Computed values

Task: estimate the DFT (r2SCAN) result for V_O in a TaN(001)/a-HfO₂/TaN(001) stack (N = 8.0×10¹³ cm⁻², a-HfO₂ site coordinated to 3 Hf, 7.2 Å from the electrode's outermost plane at interface 2) (remark: one site in one model).
Answer: formal charge state of the defect at the electrode's E_F 0.00 e, defect-to-electrode electron transfer (Bader charge analysis) 0.00 and d_min(Hf–Hf) across the vacancy 3.21 angstrom

Q: What does LAK on r2SCAN geometries give for an In atom (with a share of the trapped electrons; neighbours O at 2.10, 2.11, 2.21 and 2.32 Å; nearest metal In at 2.96 Å; 1.51 Å from the defect) at an O vacancy (charge 0; the missing O was bonded to 3 In; nearest metals In at 1.5 Å, In at 2.0 Å, In at 2.3 Å, In at 3.4 Å and In at 3.6 Å) in In₂O₃ in the amorphous state (remark: such values missed their lab check, which had only other elements; a learned potential made the glass; it may ionize in a larger cell)?
A: The ¹¹⁵In quadrupolar coupling constant C_Q is 149 MHz and the EFG tensor asymmetry is 0.38.

Task: estimate the rev-vdW-DF2 result for Mo(C₂H₅)F* dissociation into MoF* and C₂H₅* on Mo(110).
Answer: length of the breaking Mo-C bond in the transition state 3.19 angstrom, magnitude of the imaginary vibrational wavenumber at the saddle point, slab kept rigid 44 cm⁻¹, net Bader charge on the adsorbate in the activated complex -0.56 e and ZPE(TS) − ZPE(reactant state) -0.02 eV

Q: What does DFT (PBEsol) give for wurtzite AlN with Sr on 4.17% of the cation sites and Ge on 4.17% of the cation sites (stress-free, one quasi-random Al44Sr2Ge2N48 cell)?
A: The c-axis longitudinal speed of sound under open-circuit conditions is 10.09 km/s.

Task: estimate the RPBE//rev-vdW-DF2 result for the reaction of surface-bound MoCl₄ with one hydrogen adatom that leaves MoCl₃ and HCl adsorbed on the Mo/N-terminated (001) face of beta-phase Mo₂N (remark: this method puts whole depositions too far uphill).
Answer: reaction energy at infinite separation of the adsorbed species 2.00 eV

Task: estimate the optB88-vdW//rev-vdW-DF2 result for IrO(CH₂CHCH₂)* dissociation into IrO* and CH₂CHCH₂* on Ir(111) (remark: this method puts whole depositions too far uphill).
Answer: reaction energy at infinite separation of the adsorbed species -0.59 eV

Task: estimate the hybrid DFT (HSE06) result for near-interfacial V_O in an amorphous Al₂O₃/In₃GaZn₂O₈ bilayer, both layers amorphous (5.2 Å deep in the a-Al₂O₃ layer measured from interface 1, bonded to 4 Al) (remark: one site in one model).
Answer: net magnetic moment (spin only) in charge state 0 0.00 Bohr magnetons and minimum aluminum–aluminum separation across the vacancy in the 0 charge state 2.77 angstrom

Task: estimate the harmonic transition-state theory on RPBE//rev-vdW-DF2 result for the H-elimination step cyclo[CCHCH(O)CHCHCH]* → cyclo[CCCH(O)CHCHCH]* + H* on an Rh(211) slab.
Answer: log₁₀ of the forward rate constant k_f (s⁻¹) at 200 °C 10.7, log₁₀ of the forward rate constant k_f (s⁻¹) at 300 °C 11.1, log₁₀ of the forward rate constant k_f (s⁻¹) at 400 °C 11.5 and 300 °C reverse rate constant per site at unit coverages, log10(k/s⁻¹) 8.2

Task: estimate the optB88-vdW on rev-vdW-DF2 geometries result for an ordered monolayer of the carboxylic acid C19H38O2 (R-COOH → RCOO* + ½ H2, R = octadecyl) on bare Ag(111) surface (remark: this kind of calculation missed its lab check).
Answer: energetically most favorable coverage on a per-molecule basis (out of 3.97, 4.63 and 5.56) 5.56 molecules/nm²

Task: estimate the DFT (PBEsol) result for the polar o-phase of Hf₀.₅Zr₀.₅O₂ (space group Pca2_1) doped with W at 6.25% of cation sites and charge-balanced by vacancies on 3.12% of cation sites (no applied stress, random alloy modelled by one Zr₁₅Hf₁₄W₂O₆₄ SQS, single-domain, axis convention: 1 the longest axis, 3 parallel to P on the fluorite-referenced branch) (remark: not checked against measurements).
Answer: piezoelectric coefficient d33 -2.6 pm/V, piezoelectric coefficient d31 -5.0 pm/V, piezoelectric coefficient d32 -1.9 pm/V, piezoelectric coefficient d15 -3.9 pm/V, piezoelectric coefficient d24 7.6 pm/V and clamped-film piezoelectric coefficient d33,f along c -4.67 pm/V

Q: What does scalar-relativistic Hartree-Fock give for an isolated pair of neutral F and I atoms (lowest electronic state found, relative to the separate atoms) (remark: not checked against measurements)?
A: The E_int at R = 1.1 Å is 45.59 eV, the E_int at R = 1.2 Å is 26.00 eV, the E_int at R = 1.3 Å is 14.22 eV, the E_int at R = 1.4 Å is 7.220 eV, the E_int at R = 1.5 Å is 3.143 eV and the E_int at R = 1.6 Å is 0.862 eV.

Q: What does PBE0-D3(BJ)/SMD//B3LYP-D4 give for OH⁻-induced In–O cleavage of the anionic indium silicate cluster model [In(OH)₃-OSi(OH)₃]⁻ in water (explicit solvation by 3 extra waters, 1 molar etchant, hydrolytic mechanism) (remark: this method missed its lab check; continuum solvation is poor at so high a charge; the metal has fewer neighbors than in many solids, so may react far more easily than its film; the metal may hold too few waters; ωB97M-V's barriers on metals are below measured ones; forms with a further bridge, which can be much lower, were left out)?
A: The maximum Gibbs energy rise from the reactants or any minimum to a later transition state at 25 °C is 32.5 kJ mol⁻¹ and the log10 of the Eyring rate constant per bond (s⁻¹) at 25 °C and 1 M etchant is 7.1.

Q: What does HSE06 (partly with r2SCAN force constants) + T-matrix and Boltzmann transport give for Si on Hf's site in monoclinic HfO2 (P21/c) (neutral, Si relaxed off the site, 1e20 defects/cm³, averaged over directions) (remark: the same calculation in r2SCAN missed its lab check; the host's anharmonic force constants fit less well than usual)?
A: The κ_lat at 300 K with the defects modeled as pure mass disorder is 12.2 W m-1 K-1 and the lattice thermal conductivity at 300 K with defect scattering from force-constant changes only is 9.24 W m-1 K-1.

Q: What does ωB97X-D3(BJ) give for an intermediate of the gas-phase ligand exchange Cu(Me-amd) + AlCl3 → CuCl + Al(Me-amd)Cl2 (singlet, with both the old and the new bonds; Me-amd: N,N'-dimethylacetamidinate)?
A: The ΔS(298 K, 1 bar) relative to separated reactants is -186.2 J/(mol K) and the Σq_Hirshfeld (atoms of reactant 1) is 0.30 e.

Task: estimate the scalar-relativistic CCSD(T) result for the V + Pt system (two neutral atoms in free space) (head-on impact, CM-frame energies, lowest electronic state obtained) (remark: not checked against measurements; lacks spin-orbit coupling, which matters here).
Answer: distance of closest approach r_0 at E = 3 eV 1.593 angstrom, distance of closest approach r_0 at E = 10 eV 1.468 angstrom, distance of closest approach r_0 at E = 30 eV 1.297 angstrom and distance of closest approach r_0 at E = 100 eV 1.070 angstrom

Task: estimate the LC-ωPBE-D3(BJ)/SMD//B3LYP-D4 with no outer waters result for the aqueous conversion of [Ce(OH)2(H2O)5]⁺ (distorted capped trigonal prismatic, doublet) to [Ce(OH)2(H2O)4]⁺ (octahedral, doublet) (balanced with H2O(l)) (remark: not checked against measurements).
Answer: ΔG⦵ at 25 °C -8.4 kJ mol⁻¹